DFT results

## NdFe3B4 (space group Pm)
DFT-PBE results
mass per unit volume: 7.023 g/cm^3
average nearest-neighbor distance: 1.990 Å
length of lattice vector a: 4.192 Å
unit cell dimension b: 3.047 Å
lattice parameter c: 6.573 Å
conventional unit-cell parameter β: 90.58 °

## ZnSnGe2O4 (space group Cm)
rev-vdW-DF2 results
mass per unit volume: 5.931 g/cm^3
average nearest-neighbor distance: 1.961 Å
length of lattice vector a: 4.878 Å
unit cell dimension b: 4.460 Å
lattice parameter c: 10.29 Å
conventional unit-cell parameter β: 100.5 °

## Sn2HfS5Se (space group #156)
rev-vdW-DF2 results
mass per unit volume: 5.199 g/cm^3
average nearest-neighbor distance: 2.595 Å
length of lattice vector a: 3.689 Å
lattice parameter c: 17.76 Å
mean distance between the hafnium site and the 6 closest atoms: 2.559 Å

## InGaO3 (space group #12)
DFT-PBEsol results
mass per unit volume: 6.667 g/cm^3
average nearest-neighbor distance: 1.972 Å
length of lattice vector a: 11.23 Å
unit cell dimension b: 3.151 Å
lattice parameter c: 6.758 Å
conventional unit-cell parameter β: 104.3 °

## CdCoO2 (space group #123)
rev-vdW-DF2 results
mass per unit volume: 7.406 g/cm^3
average nearest-neighbor distance: 2.039 Å
length of lattice vector a: 3.789 Å
lattice parameter c: 3.176 Å
mean distance between the cobalt site and the 4 closest atoms: 1.894 Å

## Bi5SbSe6 (space group #156)
PBE+D3(BJ) results
mass per unit volume: 7.877 g/cm^3
average nearest-neighbor distance: 2.921 Å
length of lattice vector a: 4.203 Å
lattice parameter c: 22.61 Å
average first-shell bond length around the Se site: 3.017 Å

## Li2Ga2SSe3 (space group #156)
PBE+D3(BJ) results
mass per unit volume: 4.503 g/cm^3
average nearest-neighbor distance: 2.444 Å
length of lattice vector a: 3.717 Å
lattice parameter c: 13.02 Å
mean distance between the lithium site and the 4 closest atoms: 2.406 Å

## ordered Ta0.4Nb0.6P (space group #187)
DFT-PBEsol results
mass per unit volume: 8.496 g/cm^3
average nearest-neighbor distance: 2.521 Å
length of lattice vector a: 3.290 Å
lattice parameter c: 16.58 Å
mean distance between the phosphorus site and the 6 closest atoms: 2.522 Å